rearranged form of fluorinated α-Al2O3(1-102), with terminal F and bridging F, after adsorbing 6.6 HF per nm², in-plane supercell area: 1.22 nm2 | r²SCAN+rVV10 (remark: a rebuilt layer, which a real surface needn't reach; from a provisional projection) | ICOHP_avg,before of retained F–Al back bonds for surface F that ends up bonded to 1 added H: -4.55 eV | average F-Al back-bond ICOHP after surface modification (unbroken bonds, surface F with 1 added H): -6.17 eV